DFT results

We ran HISS on Si dangling bond with two Si and one O back bonds near the interface of Si(001) with a HfO2/SiO2 stack (0.5 Å into the Si from interface 4, the lower (001) face of Si against SiO2, total charge +1, reaction: Si-H → bare Si + H in a nearby bond) (remark: one path at one site in one model; the same calculation in HSE06 missed its lab check) and found that its energy of the transition state relative to the neutral passivated site alone and a hole at the valence edge of Si is 2.55 eV and its energy of the final state relative to the neutral passivated site alone and a hole at the valence edge of Si is 1.51 eV.